{"compound": "ZrNiCuZn", "space_group": "F-43m", "system": "neutral Ni vacancy, 32-atom cell", "method": "HSE12s", "density of states within about 0.4 eV of the Fermi level [states/eV per atom]": 0.583}